| Crystal | Space group | System | Method | Remark | Result |
|---|---|---|---|---|---|
| NbMnCoPt | Pmmm | - | LDA | - | minimum optical phonon frequency ω_min at the Γ point (imaginary modes negative) 147.3 cm^-1 |
| trigonal ordered LiVSe0.5Te1.5 | P3m1 | under an applied pressure of 4 GPa | HSE06 | - | theoretical VBM–CBM gap 0.40 eV |
| orthorhombic Pt10SnPb | Pmmm | - | PBEsol | - | Debye temperature from elastic constants 216.4 K |
| orthorhombic Ga2HfO5 | Cmcm | - | revTPSS | doubtful: it includes the strain energy of another functional's geometry | enthalpy of formation -2.44 eV atom⁻¹ |